Relaxed structures from a DFT study of O on P's site next to Si on In's site in InP (F-43m)

They can include metastable forms, forms that only their symmetry keeps from distorting, and reference structures, such as a clean host or a free molecule. Many lattices were held, and may come from another functional. Learned potentials proposed many of the starting structures, and made any amorphous part.

A supercell with the defect (107 In, 1 O, 107 P and 1 Si atoms), relaxed in r2SCAN:
216
Lattice="0 0 17.7201 0 17.7203 0 -17.7203 0 0" pbc="T T T"
In -5.855 5.858 0.002
In -0.005 5.903 0.009
In -8.854 8.833 -0.001
In -14.8 8.882 -0.001
In -2.947 8.872 0.016
In -5.923 11.813 0.014
In -8.852 14.766 0.012
In -2.878 2.824 0.052
Si -17.487 17.595 0.125
In -2.951 15.143 0.452
O -0.421 16.55 1.172
P -16.263 1.383 1.316
P -16.234 13.329 1.424
P -4.42 1.401 1.489
P -10.322 1.486 1.482
P -13.305 4.414 1.477
P -7.362 4.415 1.481
P -1.458 4.398 1.475
P -16.255 7.386 1.479
P -10.35 7.371 1.481
P -4.414 7.372 1.48
P -7.392 10.317 1.488
P -13.31 10.35 1.473
P -1.485 10.368 1.482
P -10.336 13.276 1.476
P -4.476 13.305 1.484
P -13.248 16.249 1.471
P -7.379 16.237 1.484
In -2.951 17.268 2.577
In -17.649 14.993 2.727
In -14.741 0.016 2.909
In -0.054 2.81 2.904
In -5.884 2.912 2.947
In -14.806 5.876 2.949
In -2.942 5.882 2.946
In -0.018 8.874 2.941
In -14.784 11.844 2.942
In -2.967 11.87 2.938
In -11.792 2.969 2.955
In -8.836 5.91 2.952
In -11.847 8.846 2.952
In -5.881 8.865 2.959
In -8.887 11.779 2.965
In -5.958 14.718 3.002
In -11.791 14.76 2.96
In -8.852 17.708 2.955
P -1.59 1.235 4.205
P -1.439 13.461 4.26
P -13.293 1.494 4.41
P -7.392 1.476 4.436
P -16.292 4.341 4.368
P -10.328 4.448 4.439
P -4.414 4.399 4.417
P -13.334 7.368 4.426
P -7.357 7.38 4.438
P -1.473 7.374 4.419
P -10.367 10.307 4.445
P -16.265 10.365 4.41
P -4.405 10.355 4.432
P -13.291 13.293 4.427
P -10.336 16.245 4.444
P -4.476 16.236 4.415
P -16.234 16.296 4.391
P -7.439 13.25 4.47
In -0.054 0.015 5.846
In -2.931 2.816 5.778
In -0.03 11.915 5.805
In -11.824 0.008 5.901
In -14.789 2.947 5.895
In -8.857 2.958 5.917
In -11.834 5.912 5.905
In -5.877 5.886 5.905
In -0.013 5.854 5.871
In -8.857 8.844 5.912
In -14.805 8.87 5.896
In -2.937 8.863 5.903
In -11.836 11.801 5.919
In -5.909 11.799 5.921
In -14.784 14.778 5.877
In -8.887 14.755 5.942
In -2.968 14.782 5.851
In -5.923 17.707 5.907
P -16.281 1.463 7.348
P -1.507 4.356 7.311
P -1.456 10.388 7.332
P -10.337 1.474 7.393
P -4.418 1.456 7.362
P -13.315 4.428 7.376
P -7.363 4.423 7.393
P -16.281 7.37 7.358
P -10.345 7.376 7.389
P -4.406 7.375 7.385
P -13.325 10.331 7.389
P -7.381 10.319 7.401
P -16.265 13.311 7.355
P -10.367 13.276 7.413
P -4.405 13.288 7.365
P -13.31 16.247 7.37
P -7.392 16.233 7.403
P -1.485 16.239 7.352
In -14.8 0 8.838
In -0.021 2.942 8.839
In -14.791 5.919 8.848
In -2.931 5.87 8.839
In -0.02 8.877 8.843
In -0.019 14.779 8.846
In -2.947 17.704 8.848
In -8.854 0.001 8.887
In -5.871 2.942 8.856
In -11.826 2.957 8.856
In -8.849 5.903 8.86
In -5.885 8.848 8.872
In -11.826 8.863 8.857
In -14.805 11.825 8.851
In -8.857 11.808 8.876
In -2.937 11.817 8.857
In -11.847 14.769 8.875
In -5.881 14.761 8.855
P -13.32 1.478 10.32
P -1.479 1.465 10.337
P -16.273 4.434 10.319
P -10.333 4.426 10.334
P -13.308 7.387 10.333
P -7.371 7.375 10.345
P -1.476 7.373 10.347
P -10.345 10.331 10.345
P -4.406 10.335 10.345
P -16.281 10.362 10.35
P -7.357 13.282 10.34
P -1.474 13.301 10.346
P -16.255 16.241 10.334
P -10.35 16.239 10.349
P -4.414 16.241 10.348
P -7.338 1.466 10.356
P -4.398 4.411 10.354
P -13.334 13.294 10.352
In -11.842 0.006 11.805
In -2.935 2.928 11.85
In -14.783 2.976 11.795
In -8.831 2.956 11.805
In -11.81 5.918 11.802
In -5.879 5.904 11.816
In -0.019 5.871 11.849
In -14.791 8.872 11.801
In -8.849 8.86 11.817
In -2.931 8.881 11.85
In -11.834 11.815 11.808
In -5.877 11.815 11.834
In -14.806 14.771 11.844
In -8.836 14.768 11.81
In -2.942 14.775 11.838
In -0.005 17.711 11.817
In -5.855 -0.002 11.862
In -0.013 11.849 11.866
P -16.243 1.481 13.28
P -10.339 1.483 13.259
P -13.299 4.445 13.275
P -7.352 4.422 13.298
P -16.273 7.401 13.286
P -10.333 7.386 13.294
P -4.398 7.367 13.309
P -13.315 10.344 13.292
P -7.363 10.327 13.296
P -10.328 13.281 13.272
P -4.414 13.303 13.321
P -13.305 16.244 13.306
P -7.362 16.239 13.305
P -1.458 16.245 13.322
P -4.349 1.439 13.379
P -1.442 4.346 13.374
P -1.507 10.409 13.364
P -16.292 13.352 13.379
In -8.869 0.004 14.742
In -11.786 2.985 14.735
In -14.783 5.925 14.744
In -14.743 0.055 14.76
In -5.876 2.939 14.781
In -8.832 5.916 14.764
In -2.935 5.87 14.792
In -11.826 8.864 14.763
In -5.871 8.864 14.778
In -0.021 8.881 14.778
In -14.789 11.825 14.773
In -8.857 11.803 14.762
In -11.792 14.765 14.751
In -5.884 14.773 14.808
In -17.696 2.836 14.884
In -2.931 11.943 14.904
In -0.054 14.816 14.91
In -2.877 17.668 14.896
P -13.238 1.496 16.224
P -7.419 1.497 16.223
P -16.243 4.44 16.239
P -10.339 4.461 16.237
P -13.32 7.4 16.242
P -10.337 10.327 16.246
P -13.293 13.311 16.226
P -7.392 13.285 16.244
P -10.322 16.238 16.234
P -4.349 4.342 16.281
P -7.338 7.364 16.254
P -1.479 7.383 16.255
P -16.282 10.373 16.257
P -4.418 10.359 16.264
P -4.42 16.231 16.319
P -16.263 16.404 16.338
P -1.229 1.193 16.527
P -1.591 13.516 16.485
In -11.777 0.009 17.711
In -5.945 0.027 17.693
In -14.743 2.96 17.665
In -8.869 2.978 17.716
In -11.842 5.915 17.714
In -11.824 11.819 17.712
In -0.054 11.874 17.705
In -14.741 14.812 17.704
